| Compound | Symmetry | Case | Method | Lattice contribution to the thermal conductivity parallel to a [W/m-K] | LTC along the b-axis [W/m-K] | κ_lat (c axis) [W/m-K] |
|---|---|---|---|---|---|---|
| MgTiSiO5 | Cc | at 300 K | DFT-r2SCAN | 3.7 | 4.5 | 3.8 |